DFT results

An ordered monolayer of the silanetriol C8H20O3Si (O-H* + R-Si(OH)3 → O-Si(OH)2R* + H2O, R = octyl) on α-quartz SiO2(10-10) with 7.6 vicinal silanols per nm² (3.82 molecules per nm², 1 per cell) was studied in rev-vdW-DF2 (remark: this kind of calculation missed its lab check; the silanes aren't cross-linked), where its monolayer thickness (top atom of the uncoated surface to top atom of the molecules, excluding H) equals 8.8 Å. An ordered monolayer of the phosphonic acid C4H11O3P (R-PO(OH)2 → RPO3* + H2, R = butyl) on bare Ta(110) (5.21 molecules per nm², 2 per cell) was studied in rev-vdW-DF2 (remark: this kind of calculation missed its lab check), where its monolayer thickness (top atom of the uncoated surface to top atom of the molecules, excluding H) equals 7.1 Å. An ordered monolayer of the amine C10H6F17N (R-NH2 → RNH2*, R = 1H,1H,2H,2H-perfluorodecyl) on clean nickel (111) surface (2.4 × 10¹⁴ molecules/cm², 1 per cell) was studied in rev-vdW-DF2 (remark: this kind of calculation missed its lab check), where its monolayer thickness (top atom of the uncoated surface to top atom of the molecules, excluding H) equals 10.4 Å. Within rev-vdW-DF2, an ordered monolayer of the carboxylic acid C13H26O2 (R-COOH → RCOO* + H*, R = dodecyl, H* on a surface anion) on bare rutile SnO2(110) (2.33 × 10¹⁴ molecules/cm², 1 per cell) (remark: this kind of calculation missed its lab check; sensitive to the slab's thickness) is found to have a monolayer thickness (top atom of the uncoated surface to top atom of the molecules, excluding H) of 8.1 Å. Within rev-vdW-DF2, an ordered monolayer of the thiol C8H18S (R-SH → RS* + H*, R = octyl, H* on a surface anion) on clean α-Al2O3(1-102) surface (2.74 × 10¹⁴ molecules/cm², 2 per cell) (remark: this kind of calculation missed its lab check) is found to have a monolayer thickness (top atom of the uncoated surface to top atom of the molecules, excluding H) of 6.6 Å. Within rev-vdW-DF2, an ordered monolayer of the carboxylic acid C12H22O2 (R-COOH → RCOO* + H*, R = undec-10-enyl, H* on a surface anion) on pristine (10-10) face of AlN (2.59 × 10¹⁴ molecules/cm², 2 per cell) (remark: this kind of calculation missed its lab check) is found to have a monolayer thickness (top atom of the uncoated surface to top atom of the molecules, excluding H) of 8.1 Å. Within rev-vdW-DF2, an ordered monolayer of the thiol C12H23F3S (R-SH → RS* + ½ H2, R = 12,12,12-trifluorododecyl) on clean aluminum (111) surface (4.15 × 10¹⁴ molecules/cm², 2 per cell) (remark: this kind of calculation missed its lab check) is found to have a monolayer thickness (top atom of the uncoated surface to top atom of the molecules, excluding H) of 14.7 Å. Within rev-vdW-DF2, an ordered monolayer of the thiol C8H18S (R-SH → RS* + ½ H2, R = octyl) on bare WC(0001), ending in W (5.47 × 10¹⁴ molecules/cm², 2 per cell) (remark: this kind of calculation missed its lab check) is found to have a monolayer thickness (top atom of the uncoated surface to top atom of the molecules, excluding H) of 11.1 Å. An ordered monolayer of the carboxylic acid C7HF5O2 (R-COOH → RCOO* + ½ H2, R = pentafluorophenyl) on pristine (110) face of RuAl (3.19 × 10¹⁴ molecules/cm², 2 per cell) was studied in rev-vdW-DF2 (remark: this kind of calculation missed its lab check; r2SCAN+rVV10's magnetism here may be an artefact), where its monolayer thickness (top atom of the uncoated surface to top atom of the molecules, excluding H) equals 8.4 Å. An ordered monolayer of the thiol C12H23F3S (R-SH → RS* + H*, R = 12,12,12-trifluorododecyl, H* on a surface anion) on bare rutile TiO2(110) (3.92 × 10¹⁴ molecules/cm², 3 per cell) was studied in rev-vdW-DF2 (remark: this kind of calculation missed its lab check; sensitive to the slab's thickness; not every molecule is bonded to the surface; protons moved, so the layer isn't quite the equation's product), where its monolayer thickness (top atom of the uncoated surface to top atom of the molecules, excluding H) equals 13.5 Å. An ordered monolayer of the carboxylic acid C19H38O2 (R-COOH → RCOO* + H*, R = octadecyl, H* on a surface anion) on pristine (10-10) face of GaN (4.06 × 10¹⁴ molecules/cm², 2 per cell) was studied in rev-vdW-DF2 (remark: this kind of calculation missed its lab check), where its monolayer thickness (top atom of the uncoated surface to top atom of the molecules, excluding H) equals 19.2 Å. An ordered monolayer of the carboxylic acid C7H6O2 (R-COOH → RCOO* + ½ H2, R = phenyl) on bare Rh(111) (4.6 molecules per nm², 2 per cell) was studied in rev-vdW-DF2 (remark: this kind of calculation missed its lab check), where its monolayer thickness (top atom of the uncoated surface to top atom of the molecules, excluding H) equals 7.0 Å.